O<sub>4</sub>TiZn<sub>2</sub> (I-42d); HSE06; calculated band-gap energy 5.00 eV; vs experimental value: O4TiZn2 (cubic inverse spinel, Fd-3m): optical gap 3.44 eV (direct Tauc plot, phase assigned within multiphase powder, diffuse reflectance Tauc plot)